Calculated properties

diffusion of the pair of substitutional S and a vacancy on Al sites along the Σ3 (112)[1-10] symmetric tilt grain boundary in CsCl-type IrAl | RPBE (remark: not checked against measurements) | migration barrier (along [1-10]) 2.59 eV | migration barrier (along [11-1]) 3.37 eV | migration barrier in the easiest direction minus the bulk's 0.70 eV | migration barrier in the easiest direction minus the bulk's, plus the segregation energy -0.19 eV
reaction Rh(C2H4)2(acac)* → Rh(CH3C(O)CHC(CH2)O)(C2H4)2* + H* on Rh(111) precovered with 10.2 O per nm², 1.57 nm² cell, acac: acetylacetonate | harmonic transition-state theory on optB88-vdW//rev-vdW-DF2 (remark: the same calculation in rev-vdW-DF2 missed its lab check on clean surfaces' barriers; any barrier to entering the layer is left out; may be too fast, as any rise to the separated fragments isn't counted) | log10 of the reaction probability per collision from the gas (300 °C, if the layer doesn't block it) -1.5